First-principles data

PBE predicts that a neutral v_In center in InGaAlP3 [No. 44] (30-atom cell) has a net spin moment of the cell of 1.069 μB and a largest spin moment on one atom of 0.098 μB. r²SCAN predicts that an ultrathin sheet of 2H-WTe2 (1 layer) (remark: doubtful: it includes the strain energy of another functional's geometry) has a formation energy of -0.1 eV/atom. vdW-DF-C09 gives Al7InP3As2Sb3 [Pm] (remark: doubtful: it includes the strain energy of another functional's geometry) a formation energy of -0.3 eV/atom. PBE predicts that Cs4RbCa2As3 [I4/mmm] has a bulk modulus of 17 GPa. AM05 predicts that a neutral Va_Si center in A15 V3Si [No. 223] (32-atom cell, Si-rich) (remark: doubtful: it includes the strain energy of another functional's geometry) has a formation energy of 5.5 eV. LDA gives a neutral v_Mo center (next to 6 Se) in a sheet of WMo2S2Se4 (27-atom cell) (remark: doubtful: the moment doesn't fit the electron count, so bands are partly filled on this k-mesh) a net spin moment of the cell of 1.156 μB and a largest spin moment on one atom of 0.154 μB. HSE03 predicts that TiSiC2 [No. 160] has a calculated widest gap near the Fermi level of 1.918 eV and a calculated gap between filled and empty levels of 1.918 eV. PBE0@PBE gives an ultrathin sheet of Ge2NBr [No. 31] (2 layers) an electron affinity of 4.0 eV.